First-principles data

Formula	Space group	Theory	Remark	Mixing enthalpy with respect to C2/m Ca3Tl4Al2 and C2/m Mg3Tl4Al2 [meV atom⁻¹]
CaMg2Tl4Al2 intermetallic	C2/m	WC	doubtful: the cell and its end members may not have kept one structure	4.783